Computed values

gas-phase reaction InH2(SiH3) → InH + SiH4 | ωB97M(2)//PBE0-D3(BJ) (remark: not checked against measurements) | ΔH‡ (298 K), one step: 145.8 kJ mol⁻¹
gas-phase dissociative electron attachment e⁻ + SbCl2(OMe) → SbCl2 + OCH3⁻ | r2SCAN-D4//ωB97X-D3(BJ) (remark: not checked against measurements) | thermochemical onset at 0 K: 1.54 eV
amorphous In-Ga-Zn-O (In:Ga:Zn = 5:1:6), In atom (bonded to 5 O at 2.05 to 2.25 Å), melt-quench model no. 2, without defects | r2SCAN (remark: such values missed their lab check, which had only other elements; a learned potential made the glass) | indium-115 quadrupolar coupling C_Q: 151 MHz | electric-field-gradient (EFG) asymmetry η: 0.33
rutile SnO2 in P42/mnm, Al on Sn's site, charge 0, spin 1/2, about C2v symmetry, nucleus: Sn with 6 O at 2.03 to 2.21 Å, 2.21 Å from the atom with the most spin, mean of 2 alike | HSE06 | spin density integrated over the atom's Voronoi cell: -0.006 electrons | s-orbital spin population in the atom's PAW sphere: -0.003 electrons | integrated p spin density inside the atomic PAW sphere: -0.006 electrons | d-projected spin magnetization within the atom's PAW sphere: -0.002 electrons | atomic f spin population ρf (PAW sphere): 0.001 electrons
SiH₂I₂ on O-precovered W(110) (half monolayer, threefold hollows, 2×1 periodicity), non-dissociative adsorption, θ = 0.88 nm⁻² | r2SCAN+rVV10 (remark: not checked against measurements; at best metastable, as a reacted form is lower in r2SCAN+rVV10) | adsorbate binding energy Eb (more negative = stronger binding): -0.81 eV
gas-phase dissociative ionization e⁻ + InCl(NEtMe) → In(NEtMe) + Cl⁺ + 2 e⁻ | PBE0-D3(BJ)//ωB97X-D3(BJ) (remark: not checked against measurements) | thermochemical onset at 0 K: 15.50 eV
CH₃O on Ru(0001) | optB88-vdW//rev-vdW-DF2 (remark: the same calculation in rev-vdW-DF2 missed its lab check) | reaction energy to form it from the gases CH₄, H₂O and H₂: 0.28 eV
a-SiO₂ slab with 4.1 surface OH per nm², reaction [C4H7O2]* + HfCp(NMe2)3 → NMe2* + [C4H7O2]Hf(C5H5)(NMe2)2 (HfCp(NMe2)3 = (cyclopentadienyl)tris(dimethylamido)hafnium) at a full inhibitor layer of butanoic acid (bound by nPrCOOH + OH* → C4H7O2* + H2O; 3.4 per nm²), A = 1.45 nm² per cell | HSE06-D3(BJ)//r2SCAN+rVV10 (remark: not checked against measurements; one patch of a glass that a learned potential made; the slab has a lower form) | reaction energy to the adsorbed products, relative to the separated reactants: -1.21 eV | reaction energy from the separated reactants to the separated products: -0.38 eV
amorphous indium gallium oxide with an atomic In:Ga ratio of 1:1, O atom (of those within 4 Å) whose 1s level changes most at an O vacancy holding one H (charge +1) | r2SCAN ΔSCF (remark: not checked against measurements; a learned potential made the glass; some sites include a lasting rearrangement of the glass) | O 1s binding energy shift scatter (1σ, 12 sites): 0.27 eV
amorphous In-Ga oxide (In:Ga = 1:2), O atom (bonded to 1 In and 1 Ga; to 1 In and 2 Ga without the defect; 3.39 Å from the defect) at an O vacancy (charge +2; the missing O was bonded to 1 In and 2 Ga; nearest metals In at 1.9 Å, Ga at 2.0 Å, Ga at 2.1 Å, In at 3.3 Å and In at 3.4 Å) | r2SCAN (remark: such values missed their lab check; a learned potential made the glass; includes a lasting rearrangement of the glass) | ¹⁷O quadrupolar coupling constant C_Q: 5.49 MHz | electric-field-gradient (EFG) asymmetry η: 0.23
amorphous In-Ga-Zn oxide (In:Ga:Zn = 2:1:1), O atom (bonded to 1 In, 1 Ga and 2 Zn; 3.46 Å from the defect) at an O vacancy (charge +2; the missing O was bonded to 3 In and 1 Zn; nearest metals In at 2.2 Å, In at 2.6 Å, Zn at 2.7 Å, In at 2.7 Å and In at 3.3 Å) | r2SCAN (remark: not checked against measurements; a learned potential made the glass; includes a lasting rearrangement of the glass; without the cell's charged background, about 0.2 eV higher per unit of positive charge; with the core hole its sign may differ) | initial-state O 1s binding energy relative to the average for oxygen in the defect-free film: -0.17 eV | defect-induced initial-state shift in the O 1s binding energy of the same atom: -0.07 eV
gas-phase reaction Cu(NEtMe) → CuH + MeN=CHMe | transition-state theory on ωB97M(2)//PBE0-D3(BJ) (remark: not checked against measurements) | decadic logarithm of k∞ in s⁻¹ at a temperature of 200 °C: -1.9 | decadic logarithm of k∞ in s⁻¹ at a temperature of 300 °C: 0.7 | decadic logarithm of k∞ in s⁻¹ at a temperature of 400 °C: 2.6
B–F pair (neutral atoms, isolated), head-on approach along the lowest potential curve found, at the stated c.m. energy | scalar-relativistic ωB97M-V (remark: not checked against measurements) | minimum interatomic separation R_min in a collision at 1000 eV: 0.2102 angstrom | minimum interatomic separation R_min in a collision at 3000 eV: 0.113 angstrom
gas-phase reaction Ge(SiMe3)Cl3 → GeCl3 + SiMe3 | a collision-limit estimate on ωB97M(2)//PBE0-D3(BJ) (remark: not checked against measurements) | maximum possible log10 k∞ at 200 °C, k∞ in s⁻¹: -17.7 | maximum possible log10 k∞ at 300 °C, k∞ in s⁻¹: -11.2 | maximum possible log10 k∞ at 400 °C, k∞ in s⁻¹: -6.6
AlN(10-10) slab with a single H adsorbed on every top-layer N and a single NH₂ on every top-layer Al, band of the scissor of NH2 bonded to Al (mixed with the scissor of NH2 bonded to Al and Mo; 5 modes per cell) at the reacting site after the step N-H* + MoO2Cl2 → N-MoO2Cl* + HCl, in-plane cell area of 0.9 nm² | rev-vdW-DF2 (remark: the product may have lower forms) | intensity-weighted mean harmonic frequency: 1529 cm^-1
adsorbed CHCHCHC on Si-terminated Mo₃Si(110) | RPBE//rev-vdW-DF2 (remark: the same calculation in rev-vdW-DF2 missed its lab check) | formation energy ΔEf with respect to gaseous CH₄ and H₂: 5.71 eV